Calculated properties

At the r2SCAN+rVV10 level, an α-In2Se3-type monolayer of Ga2S3 (uniform polarization reversal at fixed lattice, starting with the fourfold metal below and sixfold above, s is the path length over all atoms) (remark: not checked against measurements) shows an electrostatic potential step at s = 0.3 Å (vacuum above minus below) of -1.59 V, an electrostatic potential step at s = 0.6 Å (vacuum above minus below) of -1.43 V, an electrostatic potential step at s = 0.89 Å (vacuum above minus below) of -1.22 V, an electrostatic potential step at s = 1.18 Å (vacuum above minus below) of -0.92 V, an electrostatic potential step at s = 1.46 Å (vacuum above minus below) of -0.59 V and an electrostatic potential step at s = 1.73 Å (vacuum above minus below) of -0.27 V.
According to r2SCAN meta-GGA, wurtzite GaN with 16.7% In on the cation sublattice ((0001) growth plane, -2% biaxial strain, disorder represented by a single quasi-random Ga40In8N48 supercell) (remark: the same calculation in r2SCAN+rVV10 missed its lab check) has an optical permittivity perpendicular to c of 5.56 and an optical permittivity along c of 5.91.
At the PBEsol on HSE06 geometries level, a Si dangling bond (backed by three Si, a model of the Pb1 centre) with added OH (charge 0; 0.5 Å into the amorphous SiO2 from the interface; nearest its centre are O at 0.5 Å, H at 1.0 Å and Si at 1.3 Å) in a stack of SiO2 on (001) silicon (remark: atoms' shifts narrowly missed their lab check; one small model of the interface) shows an initial-state O 1s binding-energy shift caused by the defect (one atom 3.3 Å from the defect's centre) of 0.08 eV, an initial-state Si 2p binding-energy shift caused by the defect (one atom 3.3 Å from the defect's centre) of 0.17 eV, an initial-state O 1s binding-energy shift caused by the defect (one atom 3.4 Å from the defect's centre) of 0.08 eV, an initial-state Si 2p binding-energy shift caused by the defect (one atom 3.5 Å from the defect's centre) of 0.18 eV, an initial-state O 1s binding-energy shift caused by the defect (one atom 3.5 Å from the defect's centre) of -0.08 eV and an initial-state Si 2p binding-energy shift caused by the defect (one atom 3.8 Å from the defect's centre) of 0.03 eV.
At the HISS level, a Ge dangling bond bonded to two Si atoms and one Ge atom near the interface between SiO2 and fully relaxed Si0.5Ge0.5(001) (0.9 Å into the Si0.5Ge0.5 from interface 1, total charge +1, reaction: Ge-H + H on an anion → bare Ge + H2) (remark: one path at one site in one model; the reactants have a lower arrangement; the same calculation in HSE06 missed its lab check) shows an energy of the initial state relative to the neutral dangling bond alone, H2 in the gas and a hole at the valence edge of Si0.5Ge0.5 of 0.02 eV.
According to ωB97M-V//ωB97X-D3(BJ), the gas-phase dissociation SbCl2I⁻ → SbClI⁻ + Cl (remark: not checked against measurements; a ground state's spin is unsure) has a dissociation energy at 0 K of 3.33 eV.
According to B2GP-PLYP-D3(BJ)//ωB97X-D3(BJ), gaseous SeCl(OiPr) (name: chloro(isopropoxo)selenium) (remark: not checked against measurements) has a vertical ionization energy of 8.72 eV, a vertical electron affinity of 0.05 eV, an adiabatic electron affinity of 1.71 eV and an anion vertical detachment energy of 3.40 eV.
At the r2SCAN meta-GGA level, Al at the Σ3 symmetric tilt boundary with (112) boundary plane and [1-10] tilt axis in fcc Ir (lowest-energy site, one solute atom per 0.72 nm²) shows a shortest Al-Ir distance from the solute of 2.59 Å, a Bader charge of the Al solute of 2.29 e and a Voronoi volume of the Al solute of 14.2 Å³.
At the r2SCAN with semicore states level, a Zn atom (bonded to 5 O at 1.94 to 2.37 Å) in amorphous InGaZnO4 (cooled at 270 K/ps) (defect-free, quenched sample 4) (remark: such values missed their lab check; a learned potential made the glass) shows a quadrupole coupling C_Q of ⁶⁷Zn of 35.1 MHz.
According to ωB97M-V//r2SCAN+rVV10, the reaction PH3(g) → PH2* + H* (dissociative adsorption) at the two atoms of one dimer (bare Ge and bare Ge) on otherwise H-terminated Si(001)-(2×1) (2.36 nm² surface cell) (remark: not checked against measurements) has an adsorption energy before reaction (negative if bound) of -0.98 eV and a reaction energy (from the separated reactants to the product) of -1.93 eV.
According to optB88-vdW//rev-vdW-DF2, CCCC* → 2 C2* on Al-terminated Al3Ti(110) (remark: not checked against measurements) has a reaction energy (each species adsorbed separately) of 0.28 eV.
According to r2SCAN+rVV10, MoCl5 adsorbed on a full inhibitor layer of methanesulfonic acid (bound by MeSO3H + OH* → CH3SO3* + H2O; 3.6 per nm²), less one molecule per cell, on amorphous Al2O3 with 7.2 OH/nm² (1.11 nm² supercell) (remark: not checked against measurements; includes a rearrangement of the surface; one patch of a glass that a learned potential made; the adsorbed precursor has a lower state, perhaps behind a barrier; the slab has a lower form) has a molecular adsorption energy (negative if bound) of -1.13 eV.
According to DD-PBE0 + transition-state theory with r2SCAN prefactors, an O vacancy in amorphous In-Ga oxide (In:Ga = 2:1) (180-atom sample no. 3) (remark: a learned potential made the glass; not checked against measurements) has a log10 of the defect's diffusivity in cm²/s (charge +2, at 100 °C) of -17.7, a log10 of the defect's diffusivity in cm²/s (charge +2, at 200 °C) of -13.9, a log10 of the defect's diffusivity in cm²/s (charge +2, at 300 °C) of -11.5 and a log10 of the defect's diffusivity in cm²/s (charge +2, at 400 °C) of -9.8.
According to rev-vdW-DF2, CH3C(O)2CHC(CH3)O/Ru(10-11) has a shortest bond from adsorbate C to surface Ru of 2.15 Å, a shortest bond from adsorbate O to surface Ru of 2.00 Å, a longest C-C bond length within the adsorbate of 1.54 Å and a longest C-O bond length within the adsorbate of 1.45 Å.
According to RPBE ΔSCF on r2SCAN+rVV10 geometries, an O atom (bonded to C; one of 2 alike) of gaseous dicarbonyl(cyclopentadienyl)(ethyl)ruthenium (RuCpEt(CO)2) (single molecule in vacuum) (remark: its lab check passed, but lacked some of these elements) has a core-level O 1s binding energy (from the vacuum level, calibrated to one measured line) of 538.61 eV and a core-level O 1s binding-energy shift (relative to O bonded to 2 H in gaseous H2O) of -1.29 eV.
According to transition-state theory on HSE06-D3(BJ)//r2SCAN+rVV10, the reaction HfCl4 → HfCl3* + Cl* at a full inhibitor layer of ethanol (bound by EtOH + OH* → C2H5O* + H2O; 5.9 per nm²), less one molecule per cell, on amorphous HfO2 with 6.7 OH per nm² (1.19 nm² cell, gas at 10 Pa) (remark: not checked against measurements; one patch of a glass that a learned potential made; the product can fall back, so it assumes a further step that takes 1 s; the top may be a constrained point on the way into the layer; with estimated vibrations) has a log10 of the net rate per site in s⁻¹, ignoring competing reactions (150 °C) of -0.4, a log10 of the net rate per site in s⁻¹, ignoring competing reactions (250 °C) of -2.9 and a log10 of the net rate per site in s⁻¹, ignoring competing reactions (350 °C) of -4.6.
At the ωB97M-V//ωB97X-D3(BJ) level, the gas-phase dissociative ionization e⁻ + AlH2(OMe) → AlH2⁺ + OCH3 + 2 e⁻ (remark: not checked against measurements) shows a thermochemical threshold energy at 0 K of 11.93 eV.